Calculated properties

Zr3Si3N8 (Pm, monoclinic) was studied in PET-OMat-S (machine-learned potential) (remark: without LO-TO splitting), where its top zone-centre optical mode equals 973 cm⁻¹. ZrRuPtSi2 (zirconium ruthenium platinum silicide) (I-4m2, tetragonal) was studied in PET-OMat-S (machine-learned potential) (remark: without LO-TO splitting), where its top zone-centre optical mode equals 532 cm⁻¹.